Computed values

[rev-vdW-DF2] HfSnPtTe6 (P3m1, trigonal), 3 GPa: mean density of states in a window of roughly ±0.2 eV centred on E_F = 0.466 states/eV per atom
[HSE06] HfZrIr2Co2In2 (P-4m2): mean density of states in a window of roughly ±0.2 eV centred on E_F = 0.265 states/eV per atom, DOS spin polarization near E_F = 81.78 %, largest local magnetic moment (spin contribution) = 1.676 Bohr magnetons
[PBEsol] Co4Cu3 (I4/mmm, tetragonal), constrained to the Co4Pd3 lattice: mean density of states in a window of roughly ±0.2 eV centred on E_F = 0.888 states/eV per atom, DOS spin polarization near E_F = -59.47 %, largest local magnetic moment (spin contribution) = 1.645 Bohr magnetons
[r2SCAN+D3(BJ)] V5Se2 (I4/mmm, tetragonal): mean density of states in a window of roughly ±0.2 eV centred on E_F = 0.833 states/eV per atom, single-crystal elastic constant C11 = 252.8 GPa, single-crystal elastic constant C12 = 103.6 GPa, single-crystal elastic constant C13 = 34.16 GPa, single-crystal elastic constant C33 = 103.9 GPa, single-crystal elastic constant C44 = -10.27 GPa
[PBEsol] Ti2Cu3 (I4/mmm, tetragonal), (001) biaxial strain, ε = +1%: mean density of states in a window of roughly ±0.2 eV centred on E_F = 0.969 states/eV per atom, DOS spin polarization near E_F = -1.04 %, largest local magnetic moment (spin contribution) = 0.223 Bohr magnetons, strain energy = 1.240 meV/atom, mean biaxial stress (tension positive) = 1.455 GPa
[mBEEF] VTaCSe2 (P3m1, trigonal): mean density of states in a window of roughly ±0.2 eV centred on E_F = 0.227 states/eV per atom
[PBEsol] Rh4Zn3Sn (I4/mmm, tetragonal): mean density of states in a window of roughly ±0.2 eV centred on E_F = 0.314 states/eV per atom
[r2SCAN] MgCo6GaC2 (Fm-3m, cubic), FM state: mean density of states in a window of roughly ±0.2 eV centred on E_F = 0.412 states/eV per atom, DOS spin polarization near E_F = 4.70 %, largest local magnetic moment (spin contribution) = 1.045 Bohr magnetons
[r2SCAN] Nb2MoNi (Fm-3m, cubic), constrained to the Nb2MoRu lattice (remark: doubtful: the cells may be in different spin or electronic states, so their differences needn't come from the stated change): mean density of states in a window of roughly ±0.2 eV centred on E_F = 1.087 states/eV per atom, average electron speed at the Fermi level = 3.038 10⁵ m/s, polycrystalline shear modulus in the Voigt-Reuss-Hill approximation = 58.99 GPa, Young's modulus E in the Hill approximation = 158.3 GPa, single-crystal elastic constant C11 = 235.4 GPa, single-crystal elastic constant C12 = 133.1 GPa
[WC] V3CuN (Pm-3m, cubic): mean density of states in a window of roughly ±0.2 eV centred on E_F = 1.037 states/eV per atom
[WC] Ba2RhPdSn4 (Amm2, orthorhombic), 3 GPa: mean density of states in a window of roughly ±0.2 eV centred on E_F = 0.442 states/eV per atom
[r2SCAN+rVV10] Ni5GaP (P4/mmm, tetragonal): mean density of states in a window of roughly ±0.2 eV centred on E_F = 0.165 states/eV per atom